First-principles data

compound & space group & case & theory & computed smallest direct gap [eV] \\
\hline
Ga4Al3P2As5 & No. 44 & at 1 GPa & r2SCAN meta-GGA & 1.666 \\